DFT results

formula	symmetry	system	method	remark	result
layer of (100)-oriented o-Hf₀.₅Zr₀.₅O₂ with an amorphous SiO₂ underlayer	-	Hf atom (bonded to 7 O at 2.07 to 2.25 Å; 5.8 Å from the defect's centre; 3.7 Å into the orthorhombic Hf0.5Zr0.5O2 from the interface) at interstitial H (charge +1; 3.9 Å into the orthorhombic Hf0.5Zr0.5O2 from the interface) in a stack	DFT-HSE06	one small model of the interface; the alloy is an ordered stand-in	ground-state IAO charge of Hf 1.55 e
the gas-phase ligand exchange ZrF4 + SiH(CH3)3 → ZrHF3 + SiF(CH3)3	-	-	PBE0-D3(BJ)//ωB97X-D3(BJ)	not checked against measurements	298 K reaction enthalpy 69.0 kJ mol⁻¹
Hf_In defect near the interface between amorphous HfO₂ and the amorphous In₃GaZn₂O₈ beneath it	-	z = 3.1 Å into a-In₃GaZn₂O₈ (z = 0 at interface 1), bonding neighbors: 5 O	TASK	one site in one model; shallow levels aren't counted	Fermi-level-independent charge state in the band gap of amorphous In₃GaZn₂O₈ 1 e
ditungsten carbide	P3̄1m, No. 162	vacancy-mediated migration of Au, on the W sublattice, in a pair with one W vacancy	PBEsol on r2SCAN geometries	not checked against measurements	solute–vacancy binding energy (positive = attractive) 0.55 eV
initially bare TiN(111), ending in Ti, then modified (N replaced by 3 Cl: 3.2 per nm²)	-	recoil ejection of Cl from the surface, outward normal impulse on an outermost chlorine atom bound to the surface via 3 titanium neighbors, 0.93 nm² simulation cell at 0 K	PBEsol on r2SCAN geometries	not checked against measurements	energy cost of removing a neutral chlorine atom with all atomic positions fixed 4.96 eV
reaction SiH3N(CH3)2* → N(CH3)2* + SiH3* on Si-terminated NiSi2(111) precovered with 3.5 N(CH3)2 per nm²	-	surface cell area 1.15 nm²	RPBE//rev-vdW-DF2	the layer rearranges into a higher form than its reference, and a lower one may exist; it binds differently on the clean surface; the clean surface's value is doubtful	ETS(covered) − ETS(clean), both relative to the gas phase 2.57 eV
clean rutile TiO₂(110) surface	-	etch step *OH + *OH → *O + H2O(g) (H2O forming from OH and a neighbouring OH; once the site has reacted with 2 HCl), 1.15 nm² surface cell	ωB97M-V//r2SCAN+rVV10	not checked against measurements; sensitive to the slab's thickness; the initial surface may have a lower form	kinetic barrier 1.64 eV; reverse reaction barrier with the products still adsorbed 1.05 eV
monoclinic gallium oxide	-	F_{O}–Zn_{Ga} pair, charge +1, spin 1/2, on the Ga site with 4 O at a mean 1.84 Å and the O site with 3 Ga at a mean 1.91 Å, about C1 symmetry, nucleus: O with 3 Ga at 1.88 to 2.04 Å, 2.39 Å from the atom with the most spin	DFT-HSE06	-	isotropic hyperfine parameter a for ¹⁷O -56.2 MHz; electron–nuclear dipolar coupling constant T for ¹⁷O (A∥ = A_iso + 2T) -45.2 MHz; ¹⁷O CQ 0.70 MHz; nuclear quadrupole coupling asymmetry η 0.39; atomic spin population (Voronoi partitioning) 0.270 electrons; l = 0 projected spin population in the atom's PAW sphere 0.009 electrons
SiHCl3 adsorbed on Si-terminated NbSi2(10-12) precovered with 11.7 F per nm²	-	1.53 nm² cell	optB88-vdW//rev-vdW-DF2	the same calculation in rev-vdW-DF2 missed its lab check on clean surfaces; the surface itself rearranges; the layer rearranges into a lower form than its reference; may include a further rebuilding of the surface	adsorbate binding energy (negative = attractive) -0.51 eV
Nb_6 cluster on monolayer MoTe₂	-	unreacted on the surface	DFT-PBEsol	the same calculation in r2SCAN+rVV10 missed its lab check; the flat form isn't level	flat-lying to heaped or upright conversion energy -2.31 eV
vanadium nitride	P6̄m2, No. 187	Nb hopping between interstitial positions	RPBE on r2SCAN geometries	not checked against measurements	migration barrier within the (001) plane 2.93 eV; upper limit on the migration energy for diffusion in all three dimensions 3.16 eV; dissolution energy of Nb at the rate-limiting saddle point (reference: bulk niobium) 12.18 eV; energy of the true interstitial relative to the lowest-energy configuration, in which it occupies a host site 2.14 eV; direct interstitial hopping barrier (no intermediate substitutional configuration) 2.47 eV
clean InAs(110) surface	-	Cl atom (in Cl3Hf; bonded to Hf; Cl-Hf 2.29 Å) of the adsorbed product of the step HfCl4 → HfCl3* + Cl*, surface coverage 0.64 nm⁻²	r2SCAN ΔSCF on r2SCAN+rVV10 geometries	its lab check passed, but had no case like this; the product may have lower forms	binding energy Eb of the chlorine 2p3/2 level with respect to the vacuum level of the surface without adsorbates (calibrated to one measured line) 204.54 eV